{"formula": "Cs2ThCl6", "sg": "Fm-3m", "xc": "DFT (PBE)", "net moment [μB per atom]": 0.00}
{"formula": "Co3MgMnSc", "sg": "R3m", "xc": "DFT (r2SCAN)", "energy of formation [eV per atom]": -0.16}
{"formula": "CuHCl2F", "sg": "Pnma", "xc": "DFT (PBEsol)", "net moment [μB per atom]": 0.00}
{"formula": "VPO4·H2O", "sg": "C2/c", "xc": "r²SCAN+U", "net moment [μB per atom]": 0.22}